DFT results

- Zr4PdPt [P4/mmm]: PET-OMat-S (machine-learned potential) bulk modulus B 126 GPa
- HfTaMoRu [P4mm, No. 99]: SevenNet-l3i5 (machine-learned potential) bulk modulus B 180 GPa
- Zr2AuAl2 [P4/mbm, No. 127]: PBEsol bulk modulus B 127 GPa
- Y3ScIr4 [P4/mmm, No. 123]: PET-OMat-S (machine-learned potential) bulk modulus B 136 GPa